Calculated properties

r²SCAN+rVV10 gives Bi substitutional at the S site of freestanding single-layer 2H-WS₂ (remark: such values missed their lab check) a transition level above valence band (+1/0) of -0.09 eV, a transition level below conduction band (+1/0) of 2.07 eV, a transition level relative to the vacuum level (+1/0) of -6.04 eV, a transition level above valence band (0/-1) of 0.91 eV, a transition level below conduction band (0/-1) of 1.06 eV and a transition level relative to the vacuum level (0/-1) of -5.04 eV.
DD-RSH-CAM predicts that Cu on Zr's site in monoclinic ZrO2 (P21/c) (remark: less sure for a partly filled d or f shell; the carriers may be the host's own; a charge may not be stable; this method missed its lab check) has a transition level above valence band (+3/+1) of 0.83 eV and a transition level below conduction band (+3/+1) of 5.46 eV.
HSE06 predicts that Clᵢ in rutile stannic oxide (remark: a lower state may be missing; the host's gap may be too narrow; this method missed its lab check) has a transition level above valence band (+3/+1) of 0.88 eV, a transition level below conduction band (+3/+1) of 1.99 eV, a transition level above valence band (+1/-1) of 2.50 eV and a transition level below conduction band (+1/-1) of 0.37 eV.
HSE06 predicts that the F_O–Hᵢ center in hafnium dioxide (No. 29) (ground-state configuration in each charge state) (remark: the pair may not be bound; not checked against measurements) has a transition level above valence band (+2/0) of 3.82 eV, a pressure coefficient of the transition level's height above the valence band (+2/0) of -1 meV/GPa and a pressure coefficient of the transition level's depth below the conduction band (+2/0) of 10 meV/GPa.
rev-vdW-DF2 gives an adatom of Ni on free-standing monolayer GaS (remark: such values missed their lab check) a transition level above valence band (+2/+1) of -0.96 eV, a transition level below conduction band (+2/+1) of 3.39 eV, a transition level relative to the vacuum level (+2/+1) of -7.41 eV, a transition level above valence band (+1/0) of -0.09 eV, a transition level below conduction band (+1/0) of 2.52 eV and a transition level relative to the vacuum level (+1/0) of -6.54 eV.
r²SCAN+rVV10+SOC predicts that substitutional vanadium (V on Mo) in free-standing 1L 2H-MoTe₂ (remark: such values missed their lab check) has a transition level above valence band (0/-1) of 0.35 eV, a transition level below conduction band (0/-1) of 0.69 eV and a transition level relative to the vacuum level (0/-1) of -4.60 eV.
HSE06 gives Fe_Mo in rhombohedral molybdenum(IV) sulfide (remark: less sure for a partly filled d or f shell; this method missed its lab check) a transition level above valence band (0/-1) of 0.43 eV and a transition level below conduction band (0/-1) of 0.91 eV.
HSE06 + a hydrogenic model with r²SCAN's band mass predicts that Mgᵢ in indium(III) antimonide (remark: an unsure finite-size correction; a lower state may be missing; spin-orbit coupling matters here, and is left out; this method missed its lab check) has a transition level above valence band (+2/+1) of 0.36 eV, a transition level below conduction band (+2/+1) of 0.00 eV, a transition level above valence band (+1/0) of 0.36 eV and a transition level below conduction band (+1/0) of 0.00 eV.